DFT results

DFT (r2SCAN) predicts that an O atom (bonded to 1 In, 1 Ga and 2 Zn; 3.52 Å from the defect) at an O vacancy holding one H (charge +1; as H on metal; the missing O was bonded to 1 In, 1 Ga and 1 Zn; nearest metals In at 2.1 Å, Zn at 2.4 Å, Ga at 3.3 Å, In at 3.5 Å and Zn at 3.7 Å) in low-density a-InGaZnO4 (ρ = 5.24 g/cm³) (remark: not checked against measurements; a learned potential made the glass; includes a lasting rearrangement of the glass; without the cell's charged background, about 0.2 eV higher per unit of positive charge; with the core hole its sign may differ) has an initial-state O 1s binding-energy shift (relative to its element's mean in the defect-free film) of -0.04 eV and an initial-state O 1s binding-energy shift (relative to the same atom without the defect) of 0.14 eV.